Simulation summary

Compound & Case & Functional & Remark & Result \\
\hline
α-cristobalite SiO2(101) with 4.9 OCH3 per nm² & etch step (*O)3Si(OCH3) + HF(g) + NH3(g) → (*O)2SiF(OCH3) + *OH + NH3(g) (HF breaking the Si-O back bond, with NH3 as the proton's relay), 1.63 nm² cell & r²SCAN+rVV10 & - & ZPE correction to the activation energy from the adsorbed state 0.01 eV; ZPE correction to the transition-state energy relative to the separated reactants 0.17 eV; zero-point energy correction to the co-adsorption energy of the two reactant molecules 0.16 eV; zero-point energy correction to the reaction energy from separated reactants to separated products 0.09 eV \\
2×1-reconstructed clean Ge(001) & reaction SnCl2(g) → SnCl2* (addition to dangling bonds; the Sn atom bridges the two sites) at neighbouring atoms of two dimers in one row (bare Ge and bare Ge), 2.56 nm² supercell & r²SCAN+rVV10 & the saddle may be that of another motion & zero-point energy correction to the activation energy from the adsorbed state -0.01 eV; zero-point energy correction to the transition-state energy relative to the separated reactants 0.02 eV \\
hydroxylated α-Al2O3(0001), with 15.3 bridging OH per nm² & reaction O-H* + SnMe(NMe2)3 → O-SnMe(NMe2)2* + HNMe2 (first ligand exchange), 1.37 nm² cell & r²SCAN+rVV10 & - & zero-point energy correction to the activation barrier from the adsorbed state -0.11 eV; zero-point energy correction to the transition-state energy relative to the separated reactants -0.09 eV; zero-point energy correction to the adsorption energy before reaction 0.01 eV \\